Calculated properties

Formula  Symmetry  Case  Functional  Remark  Result
TaNb2ReS8  P-6m2  -  HSEsol  -  D(E) averaged from about 0.4 eV below to about 0.4 eV above E_F 0.466 states/eV per atom
Ti2VTe4  P-1  +2.4% biaxial strain in the (001) plane  r2SCAN  -  D(E) averaged from about 0.4 eV below to about 0.4 eV above E_F 0.432 states/eV per atom; electron spin polarization in an energy window around E_F 78.61 %; largest single-site spin moment (m_max) 2.539 μB
Pb2Bi2Te5  P-3m1  -  rev-vdW-DF2  -  D(E) averaged from about 0.4 eV below to about 0.4 eV above E_F 0.403 states/eV per atom
HfAl12  Fm-3m  -  HSE06  -  D(E) averaged from about 0.4 eV below to about 0.4 eV above E_F 0.317 states/eV per atom
HfTiCr4  Pmma  uniaxially strained by -3% along [100]  vdW-DF3-opt2  -  D(E) averaged from about 0.4 eV below to about 0.4 eV above E_F 0.732 states/eV per atom
Pd2AlSn  P21/c  uniaxially strained by -0.8% along [001]  HSE06  -  D(E) averaged from about 0.4 eV below to about 0.4 eV above E_F 0.223 states/eV per atom; E(ε) − E(0) 0.392 meV atom⁻¹; uniaxial stress (+ tensile, − compressive) -0.939 GPa
Mg5CoNi2O8  P4/mmm  -  AM05  not the ground state  D(E) averaged from about 0.4 eV below to about 0.4 eV above E_F 0.456 states/eV per atom; electron spin polarization in an energy window around E_F -46.78 %; largest single-site spin moment (m_max) 2.228 μB
Ru2Ir9Co  P4/mmm  -2.4% biaxial strain parallel to (001)  r2SCAN  -  D(E) averaged from about 0.4 eV below to about 0.4 eV above E_F 0.865 states/eV per atom; electron spin polarization in an energy window around E_F -4.41 %
ZrTi2SnS8  C2/m  [010], [001] shear strain component = +3%  PBEsol  -  D(E) averaged from about 0.4 eV below to about 0.4 eV above E_F 0.215 states/eV per atom; E(ε) − E(0) 1.061 meV atom⁻¹; shear stress τ 0.535 GPa
La4FeCuCo2Ge8  Cm  at 7.5 GPa  HSE06  -  D(E) averaged from about 0.4 eV below to about 0.4 eV above E_F 0.293 states/eV per atom
Hf3Au3Zn3Al2Ga  P-1  -  HSE06  -  D(E) averaged from about 0.4 eV below to about 0.4 eV above E_F 0.368 states/eV per atom
AgAu5In4Sb4  P-1  +1.5% biaxial strain parallel to (100)  PBEsol  -  D(E) averaged from about 0.4 eV below to about 0.4 eV above E_F 0.385 states/eV per atom; E(ε) − E(0) 2.951 meV atom⁻¹; average in-plane stress (σ_xx + σ_yy)/2 (tensile > 0) 1.382 GPa